DFT results

monolayer PtS2 on a polar monolayer of α-In2Se3-type Al2Te3, 2×2 on √3×√3 cells, rotated by 30°, the polar layer strained to fit, as the polar layer's dipole switches from away from PtS2 to toward it by r2SCAN+rVV10 (remark: not checked against measurements; rough, as the gap is nearly or fully closed) => energy change per unit area 0.36 meV/Å^2, change in the electrostatic potential jump across the slab (upper minus lower vacuum) 2.764 V, shift of the PtS2 conduction band minimum relative to that of the polar layer -1.415 eV, change in the atom-averaged electrostatic potential difference V(PtS2) − V(polar layer) 1.338 V